First-principles data

- ZrTiSi2 in Pmc21, (010) surface, 15.5 Å film: GGA-PBE nearest-neighbor distance averaged over all atoms 2.534 angstrom, slab thickness d between the centres of the outermost atoms 14.51 angstrom, shortest interatomic distance 2.392 angstrom
- Sc2Co (101) surface in I4/mcm, 4.2 Å slab: GGA-PBE nearest-neighbor distance averaged over all atoms 2.426 angstrom, slab thickness d between the centres of the outermost atoms 2.663 angstrom, shortest interatomic distance 2.372 angstrom
- CoNiAl2 (100) surface in I4/mmm, 4.1 Å slab: GGA-PBE nearest-neighbor distance averaged over all atoms 2.470 angstrom, slab thickness d between the centres of the outermost atoms 2.185 angstrom, shortest interatomic distance 2.448 angstrom
- YAgPb (10-10) surface in P-62m, 13.1 Å slab: GGA-PBE nearest-neighbor distance averaged over all atoms 3.006 angstrom, slab thickness d between the centres of the outermost atoms 11.57 angstrom, shortest interatomic distance 2.869 angstrom
- NiAs-type VP in P63/mmc, (11-20) surface, 11.0 Å film: GGA-PBE nearest-neighbor distance averaged over all atoms 2.344 angstrom, slab thickness d between the centres of the outermost atoms 9.617 angstrom, shortest interatomic distance 2.260 angstrom
- Ta2VC3 (110) surface in I4/mmm, 8.8 Å slab: GGA-PBE nearest-neighbor distance averaged over all atoms 2.081 angstrom, slab thickness d between the centres of the outermost atoms 6.700 angstrom, shortest interatomic distance 1.956 angstrom
- PtCdAl2 (10-10) surface in P-3m1, 14.2 Å slab: GGA-PBEsol nearest-neighbor distance averaged over all atoms 2.529 angstrom, slab thickness d between the centres of the outermost atoms 11.74 angstrom, shortest interatomic distance 2.423 angstrom
- ZrPtS2Se2 in Pm, sheet, 1 layer: r²SCAN+D3(BJ) nearest-neighbor distance averaged over all atoms 2.468 angstrom, height difference Δz between the highest and lowest atoms 3.206 angstrom, lattice parameter along the a axis 3.660 angstrom, unit-cell parameter b 6.066 angstrom
- ZrSnS2Se2 in P2/m, two-dimensional crystal, 1 layer thick: PBE+D3(BJ) nearest-neighbor distance averaged over all atoms 2.620 angstrom, height difference Δz between the highest and lowest atoms 3.263 angstrom, lattice parameter along the a axis 3.705 angstrom, unit-cell parameter b 6.564 angstrom
- CdZnSeTe in P3m1, (11-20) surface, 6.4 Å film: GGA-PBEsol nearest-neighbor distance averaged over all atoms 2.517 angstrom, slab thickness d between the centres of the outermost atoms 4.974 angstrom, shortest interatomic distance 2.395 angstrom
- ordered Hf0.8Zr0.2S2 in C2/m, two-dimensional crystal, 1 layer thick: PBE+D3(BJ) nearest-neighbor distance averaged over all atoms 2.541 angstrom, height difference Δz between the highest and lowest atoms 2.922 angstrom, lattice parameter along the a axis 3.620 angstrom, unit-cell parameter b 31.31 angstrom
- AuGa in Pnma, (010) surface, 5.6 Å film: GGA-PBE nearest-neighbor distance averaged over all atoms 2.604 angstrom, slab thickness d between the centres of the outermost atoms 3.632 angstrom, shortest interatomic distance 2.602 angstrom
- SiC (10-10) surface in P63/mmc, 5.0 Å slab: GGA-PBEsol nearest-neighbor distance averaged over all atoms 1.966 angstrom, slab thickness d between the centres of the outermost atoms 3.860 angstrom, shortest interatomic distance 1.953 angstrom
- low cristobalite (SiO2), (001)-oriented surface, 7.0 Å slab: GGA-PBEsol nearest-neighbor distance averaged over all atoms 1.594 angstrom, slab thickness d between the centres of the outermost atoms 6.098 angstrom, shortest interatomic distance 1.529 angstrom
- CoAuSi2 (100) surface in Pmn21, 7.0 Å slab: GGA-PBE nearest-neighbor distance averaged over all atoms 2.292 angstrom, slab thickness d between the centres of the outermost atoms 5.875 angstrom, shortest interatomic distance 2.182 angstrom
- Li2PdIn (110) surface in F-43m, 4.5 Å slab: GGA-PBEsol nearest-neighbor distance averaged over all atoms 2.641 angstrom, slab thickness d between the centres of the outermost atoms 2.907 angstrom, shortest interatomic distance 2.583 angstrom